wurtzite Al$_{0.67}$Sc$_{0.33}$N(0001) sandwiched between short-circuited Ru(0001) electrodes, 8 cation planes thick, ordered alloy with zigzag chains of the rarer cation, hcp Ru strained to fit the film, abrupt single-domain model, with 1/3 N added for each outermost cation at its top interface, polarized toward the top interface, at the interface that the polarization points toward | r²SCAN+rVV10 (remark: not checked against measurements) | Sc(film)–Ru(electrode) contacts per unit interface area: 13.3 per nm² | minimum distance between Sc in the film and Ru in the electrode: 2.87 Å | average contact length d$_{avg}$ from scandium in the film to ruthenium in the electrode: 3.31 Å